Ba2MgS2Cl2 (I4/mmm); WC; conduction-band effective mass 0.83 m_e
Cd₄HgSe₂Te₃ (R3m, #160), at the lattice parameters of HgZn₄Se₂Te₃; HSE06; computed bandgap 1.0 eV
BeHgZnS3 (Imm2); PBEsol; V/N 19 Å³ per atom
In₂AgAuNi (P3m1, #156); HSE06; V/N 19 Å³ per atom
AgTaNbMo3 (Cmm2); PBEsol; formation energy 0.1 eV per atom
In3Ga2P4As (Imm2), -1.5% biaxial strain in the (001) plane; SevenNet-0 (machine-learned potential) (remark: without LO-TO splitting); ω_max(Γ) 329 cm-1
HgLi₄P₂ (R3̄m, #166); PBEsol+D3(BJ); formation energy -0.5 eV per atom
LuInS2 (R3m); PBEsol; conduction-band effective mass 0.32 m_e
ZnNiY₂ (Amm2, #38); MS-B86bl; computed bandgap 0.0 eV
ZnFr₄Sb₂ (R3̄m, #166); r2SCAN; V/N 56 Å³ per atom
Pd₅Ru (P6̄2m, #189), +1.5% axial strain in the [112̄0] direction; MACE-MPA-0 (machine-learned potential); V/N 15 Å³ per atom
Ca₃S₂Se (P3̄m1, #164); r2SCAN (remark: without LO-TO splitting); ω_max(Γ) 311 cm-1